Simulation summary

Within r2SCAN meta-GGA, Cd substituting for Ag (13-fold site) in Ag2NiSn (P4/nmm) (12.5% Cd) is found to have a cell length a of 4.239 Å, a lattice parameter c of 7.509 Å, a mean distance between the dopant and its 13 nearest neighbours of 2.924 Å and a relative change in volume per atom of 1.527 %.